Calculated properties

With DFT (r2SCAN), we obtain for the (100) surface plane of BaAu$_2$Sn$_2$ (P4/nmm, No. 129) a vacuum work function of 3.77 eV.
With r2SCAN+rVV10, we obtain for tetraindium tritelluride (Pnnm, No. 58) a r2SCAN Boltzmann-transport lattice thermal conductivity κ$_l$ along the best-conducting direction at room temperature of 0.91 W/mK.
Calculations on RuRh$_8$ (I4/mmm, No. 139) with anisotropic Eliashberg theory in r2SCAN yield a r2SCAN superconducting critical temperature from the anisotropic Eliashberg equations with any spin–orbit coupling (SOC) correction applied of 0.1 K.
With DFT (r2SCAN), we obtain for the (100) surface plane of KPd$_2$Pb$_2$ (C2/m, No. 12) a surface formation energy of 0.37 J/m2.
Calculations on Mg$_2$HgCdSe$_4$ (I-42m, No. 121) (gap: HSE06, wavelength: 589, thickness: 500) with r2SCAN with spin-orbit coupling, by independent particles and with the shift to HSE06's gap, at long wavelengths yield a static refractive index (independent-particle approximation with spin-orbit coupling) of 2.39 and a static-limit birefringence Δn(0) at the independent-particle level (SOC included) of 0.007.
With Boltzmann equation in r2SCAN, with Mg's mass set to 114.8, we obtain for magnesium orthotellurate (R-3, No. 148) (temperature: 300, mass of: Mg, mass: 114.8) a Tr(κ$_{ph}$)/3 at room temperature from the phonon Boltzmann equation at the r2SCAN level, with one atomic species assigned a different mass of 6.49 W/mK, a largest eigenvalue of κ$_{lat}$ (r2SCAN, phonon BTE, T = 300 K, one element's mass altered) of 6.69 W/mK, a minimum over directions of the lattice thermal conductivity κ$_l$ at room temperature from r2SCAN Boltzmann transport with mass substitution on one element of 6.11 W/mK, a r2SCAN-BTE phonon thermal conductivity anisotropy factor (highest/lowest direction) at room temperature after changing the atomic mass of one element of 1.09, a r2SCAN BTE isotope-pure κ$_{ph}$ at room temperature, averaged over directions, with one element assigned a different mass of 6.60 W/mK and an average phonon linewidth-to-frequency ratio at room temperature from the r2SCAN Boltzmann transport equation with the mass of one element modified of 2.27 %.
With r2SCAN's bands fitted to HSE06's (with spin-orbit coupling), we obtain for Cu$_2$InBSe$_4$ (I-4, No. 82) a band gap used in the calculation (HSE06 with spin-orbit coupling) of 1.63 eV.
Calculations on SmZnPO (R-3m, No. 166) with DFT (r2SCAN) yield an atomic volume of 17.2 Å3/atom.
With hybrid DFT (HSE06), we obtain for Lu$_2$WO$_6$ (P4$_2$/mnm, No. 136) a formation energy of -3.02 eV per atom.
Calculations on LaPdSi$_2$ (Cmcm, No. 63) with r2SCAN with the coupling to phonons yield a Sommerfeld coefficient γ (r2SCAN, SOC-corrected where applicable) of 4.81 mJ/(mol K²).
Calculations on calcium orthoplumbate (Pbam, No. 55) with r2SCAN+rVV10 yield a bulk modulus B$_0$ of 122 GPa.
Calculations on Y5Sn4 (Cmce) with DFT (r2SCAN) yield a formation energy of -0.89 eV per atom.
With DFT (r2SCAN), we obtain for VCrB$_4$ (P6/mmm, No. 191) a net spin moment of 0.00 μB per atom.
With DFT (r2SCAN), we obtain for lanthanum arsenate (I4$_1$/a, No. 88) a density ρ of 5.77 g/cm^3, an energy relative to competing phases of 8 meV/atom and a cohesive energy of 5.60 eV per atom.
Calculations on MgHgS2 (P-4m2) with hybrid DFT (HSE06) yield a theoretical lowest direct bandgap of 2.12 eV.
With r2SCAN, from the Fermi surface, we obtain for Hf2TiN (P63/mmc) a mean intraband plasma frequency of 3.40 eV.